First-principles data

La2Pd2Al [P4/mbm, tetragonal] by r²SCAN -> NN Pd–Pd separation 2.86 Å, La–Pd nearest-neighbor distance 2.89 Å, Pd–Al nearest-neighbor distance 3.00 Å
In2Zr3Te6 [C2/m, monoclinic] by r2SCAN+rVV10 -> Zr–Te nearest-neighbor distance 2.92 Å, In–Te nearest-neighbor distance 3.23 Å
TlHgIBr2 [P21/m] by r2SCAN+rVV10 -> Hg–Br nearest-neighbor distance 2.57 Å, Hg–I nearest-neighbor distance 2.69 Å, Tl–Br nearest-neighbor distance 3.23 Å
C6H9N7O3 [P-1, triclinic] by r2SCAN+rVV10 -> H–O nearest-neighbor distance 0.97 Å, H–N nearest-neighbor distance 1.01 Å, C–H nearest-neighbor distance 1.09 Å, C–O nearest-neighbor distance 1.22 Å, NN N–N separation 1.29 Å, C–N nearest-neighbor distance 1.30 Å